According to PET-OMat-S (machine-learned potential), SnPbSeTe (R3m) (under biaxial strain of -1.2% in the (0001) plane) has a frequency of the lowest Γ-point optical mode (negative values denote imaginary frequencies) of 43.56 cm-1.
According to DFT (PBE), calcite-type CdCO3 has a frequency of the lowest Γ-point optical mode (negative values denote imaginary frequencies) of 94.87 cm-1.
At the DFT (PBE) level, R8 Si (R-3) (uniaxial [0001] strain of +1%) shows a frequency of the lowest Γ-point optical mode (negative values denote imaginary frequencies) of 130.1 cm-1.
According to DFT (PBEsol), PtSn3S7Se (R3m) (uniaxial [0001] strain of +1%) has a frequency of the lowest Γ-point optical mode (negative values denote imaginary frequencies) of 63.35 cm-1.
At the DFT (PBE) level, cubic perovskite TaKO3 (under biaxial strain of +2.4% in the (111) plane) shows a frequency of the lowest Γ-point optical mode (negative values denote imaginary frequencies) of -143.4 cm-1.
At the DFT (PBE) level, GaY2N3 (I4/mmm) shows a frequency of the lowest Γ-point optical mode (negative values denote imaginary frequencies) of -232.8 cm-1.
At the PET-OMAD-S (machine-learned potential) level, TiSi (Cmmm) (+1.2% biaxial strain in the (100) plane) shows a frequency of the lowest Γ-point optical mode (negative values denote imaginary frequencies) of 167.1 cm-1.
At the MACE-MPA-0 (machine-learned potential) level, GaInCdS4 (P222) shows a frequency of the lowest Γ-point optical mode (negative values denote imaginary frequencies) of 53.69 cm-1.
At the DFT (PBEsol) level, Mg3Zn5S7Se (P3m1) shows a frequency of the lowest Γ-point optical mode (negative values denote imaginary frequencies) of 22.12 cm-1.
According to PET-OMAD-S (machine-learned potential), TaP (I4_1md) (uniaxial [100] strain of -3%) has a frequency of the lowest Γ-point optical mode (negative values denote imaginary frequencies) of 133.8 cm-1.
According to MACE-MPA-0 (machine-learned potential), Au6SbAsO8 (P23) has a frequency of the lowest Γ-point optical mode (negative values denote imaginary frequencies) of -131.8 cm-1.
At the DFT-LDA level, InTe (P6_3/mmc) shows a frequency of the lowest Γ-point optical mode (negative values denote imaginary frequencies) of 15.46 cm-1.